First-principles data

gaseous CrBr, name: chromium monobromide; binary-encounter-Bethe (BEB) theory on Hartree-Fock orbitals with an ωB97M-V threshold (remark: not checked against measurements; Hartree-Fock's electronic state may differ from DFT's); peak total electron-impact ionization cross section 8.13 Å²; electron energy at the peak of the ionization cross section 59 eV
gaseous TiCl(OH)2, name: chlorodihydroxotitanium; binary-encounter-Bethe (BEB) theory on Hartree-Fock orbitals with an ωB97M-V threshold (remark: not checked against measurements; Hartree-Fock's electronic state may differ from DFT's); peak total electron-impact ionization cross section 9.91 Å²; electron energy at the peak of the ionization cross section 84 eV
gaseous YI, name: yttrium monoiodide; binary-encounter-Bethe (BEB) theory on Hartree-Fock orbitals with an ωB97M-V threshold (remark: not checked against measurements; Hartree-Fock's electronic state may differ from DFT's); peak total electron-impact ionization cross section 11.9 Å²; electron energy at the peak of the ionization cross section 45 eV
gaseous Si(OMe)3(OtBu), name: (tert-butoxy)trimethoxysilane; binary-encounter-Bethe (BEB) theory on Hartree-Fock orbitals with an ωB97M-V threshold (remark: not checked against measurements); peak total electron-impact ionization cross section 26.3 Å²; electron energy at the peak of the ionization cross section 84 eV